Simulation summary

* Tl_i in amorphous Al2O3, average of the lowest-energy sites of the cells: r2SCAN+rVV10 on r2SCAN geometries (remark: not checked against measurements; a learned potential made the glass; charge or spin leaves the guest in some cells) (1+/0) CTL above the VBM 3.98 eV